{"compound": "Np2N3", "space_group": "Ia-3, no. 206", "method": "DFT-r2SCAN", "electrons per atom (filled shells, Np 6d)": 1.7, "band centre from the Fermi level (filled shells, Np 6d) [eV]": -3.69, "electrons per atom (filled shells, Np 5f)": 3.8, "band centre from the Fermi level (filled shells, Np 5f) [eV]": -1.37, "electrons per atom (filled shells, N 2p)": 3.7, "band centre from the Fermi level (filled shells, N 2p) [eV]": -3.22}
{"compound": "Sn2Ni2NbMg", "space_group": "R3m, no. 160", "method": "DFT-r2SCAN", "electrons per atom (filled shells, Nb 4d)": 4.2, "band centre from the Fermi level (filled shells, Nb 4d) [eV]": -2.20, "electrons per atom (filled shells, Ni 3d)": 8.9, "band centre from the Fermi level (filled shells, Ni 3d) [eV]": -2.14, "electrons per atom (filled shells, Sn 5s)": 1.5, "band centre from the Fermi level (filled shells, Sn 5s) [eV]": -7.63}
{"compound": "AlLa2NaS5", "space_group": "Cmc21, no. 36", "method": "DFT-r2SCAN", "electrons per atom (filled shells, La 5d)": 1.7, "electrons per atom (filled shells, La 4f)": 0.2, "band centre from the valence band top (filled shells, La 4f) [eV]": -1.37, "electrons per atom (filled shells, Al 3p)": 1.6, "electrons per atom (filled shells, S 3p)": 4.8, "band centre from the valence band top (filled shells, S 3p) [eV]": -1.96}
{"compound": "C12H10CoKN10", "space_group": "C2/c, no. 15", "method": "r²SCAN+rVV10", "electrons per atom (filled shells, N 2p)": 3.6, "band centre from the valence band top (filled shells, N 2p) [eV]": -3.46, "electrons per atom (filled shells, H 1s)": 0.6, "band centre from the valence band top (filled shells, H 1s) [eV]": -7.06}
{"compound": "CeLi2Cs2S4", "space_group": "C2/m, no. 12", "method": "r²SCAN+rVV10", "electrons per atom (filled shells, Cs 5p)": 5.9, "band centre from the valence band top (filled shells, Cs 5p) [eV]": -7.82, "electrons per atom (filled shells, Ce 5d)": 2.2, "electrons per atom (filled shells, Ce 4f)": 1.0, "band centre from the valence band top (filled shells, Ce 4f) [eV]": -0.71, "electrons per atom (filled shells, S 3p)": 5.0}
{"compound": "Mo2O5", "space_group": "I-4, no. 82", "method": "r²SCAN+U", "electrons per atom (filled shells, Mo 4d)": 3.5, "band centre from the Fermi level (filled shells, Mo 4d) [eV]": -5.35, "electrons per atom (filled shells, O 2p)": 4.8, "band centre from the Fermi level (filled shells, O 2p) [eV]": -4.73}
{"compound": "Na2V(CO3)(PO4)", "space_group": "P21", "method": "r²SCAN+U", "electrons per atom (filled shells, O 2p)": 5.0, "band centre from the valence band top (filled shells, O 2p) [eV]": -4.42}
{"compound": "Bi2Ag5O6", "space_group": "P-31m, no. 162", "method": "DFT-r2SCAN", "electrons per atom (filled shells, Ag 4d)": 9.8, "band centre from the Fermi level (filled shells, Ag 4d) [eV]": -3.46, "electrons per atom (filled shells, Bi 6s)": 1.7, "band centre from the Fermi level (filled shells, Bi 6s) [eV]": -8.99, "electrons per atom (filled shells, Bi 6p)": 1.2, "band centre from the Fermi level (filled shells, Bi 6p) [eV]": -4.94}